Task: estimate the HSE06 result for the (210) facet of rock-salt lead monoselenide (Fm-3m, no. 225) (top layer PbSe, then PbSe, from the bulk band edges).
Answer: valence band maximum below the vacuum level 4.58 eV

Task: estimate the HSE06 result for the (100) facet of quadruple perovskite Cu3Fe4O12Y (Im-3, no. 204) (top layer a half layer of Fe, then 2 O, from the bulk band edges).
Answer: valence band maximum below the vacuum level 7.38 eV

Q: What does r²SCAN+U give for the (111) facet of bismuth nickel manganese oxide (Bi2NiMnO6) (C2/c, no. 15) (top layer O (out of Bi2O2), then Bi2O (out of Bi2O2) and O, from the bulk band edges)?
A: The valence band maximum below the vacuum level is 5.16 eV.

Q: What does HSE06 give for the (110) facet of nickel(II) niobate (NiNb2O6) (Pbcn, no. 60) (top layer O, then O and NiNb, from the bulk band edges)?
A: The valence band maximum below the vacuum level is 7.56 eV.